crystal, symmetry, system, functional, remark, result
Ti3NbNiCu3, Pmm2, -, SevenNet-0 (machine-learned potential), -, elastic Debye temperature 303.1 K
SnV2 (1 0 1) surface, "I4/mmm, tetragonal", 6.1 Å film, HSE06, doubtful: it includes the strain energy of another functional's geometry, surface energy 1.90 J/m²
rhombohedral trinickel carbide, -, "C-site N (N_C), 1 in 8", r²SCAN, -, density of states within about 0.4 eV of the Fermi level 0.595 states/eV per atom
FeV3Nb2, "R-3m, rhombohedral", "Fe-site Co (Co_Fe), 1 in 4", PBEsol, -, density of states within about 0.4 eV of the Fermi level 1.091 states/eV per atom
ZnCoTi2, "P4/mmm, tetragonal", "Zn-site Au (Au_Zn), 1 in 8", r²SCAN, -, density of states within about 0.4 eV of the Fermi level 0.800 states/eV per atom; spin polarisation near the Fermi level 35.76 %; net spin moment of the cell 7.179 μB; largest spin moment on one atom 1.564 μB
Rh3IrCa2, "R-3m, rhombohedral", "Ir-site Pt (Pt_Ir), 1 in 4", PBEsol, -, density of states within about 0.4 eV of the Fermi level 1.051 states/eV per atom
TiSc5As6 (0 1 0) surface, "C2/m, monoclinic", 11.4 Å film, PBEsol, -, work function 3.94 eV
Li2CdGe, Fm-3m, "neutral Cd vacancy, 32-atom cell", PBEsol, -, density of states within about 0.4 eV of the Fermi level 0.325 states/eV per atom
Sn6AuPd8, "R-3, rhombohedral", "Pd-site Zn (Zn_Pd) (12-fold site), 1 in 16", r²SCAN+SOC, doubtful: it includes the strain energy of another functional's geometry, substitution energy -0.20 eV
Ni4Pt4CoFe (1 1 0) surface, "P4mm, tetragonal", 7.5 Å film, PET-OMat-S (machine-learned potential), -, surface energy 2.14 J/m²
lead monoselenide (11-20) surface, "P63/mmc, hexagonal", 4.2 Å film, BLYP, doubtful: it includes the strain energy of another functional's geometry, surface energy 0.08 J/m²
TiNb3Hf2C6, "C2/m, monoclinic", -, vdW-DF-C09, -, density of states within about 0.4 eV of the Fermi level 0.313 states/eV per atom
Sn3Hf5, "P63/mcm, hexagonal", "Hf-site Sc (Sc_Hf) (8-fold site), 1 in 20", PET-OMat-S (machine-learned potential), -, substitution energy -0.30 eV
GaN, -, "(110) film, about 8 Å thick", HSE06, -, theoretical smallest direct gap 0.463 eV
Ni3GeS4, I-42m, "Cr substituting for Ni (site 1 of 2), 1 in 12", PBEsol, -, substitution energy 0.41 eV
Ta4ZrC5, "I4/mmm, tetragonal", -, PBEsol, without LO-TO splitting, highest zone-center phonon frequency 656 cm⁻¹